First-principles data

r²SCAN run on ScCoRuSi2 (I-4m2) finished: states at the Fermi level per eV per atom of its element (Sc 3d) = 0.53, states at the Fermi level per eV per atom of its element (Co 3d) = 0.47, states at the Fermi level per eV per atom of its element (Ru 4d) = 0.36, states at the Fermi level per eV per atom of its element (Si 3p) = 0.13
r²SCAN run on Tl3U2VS6 (C2/m) finished: net moment = 0.7 μB/atom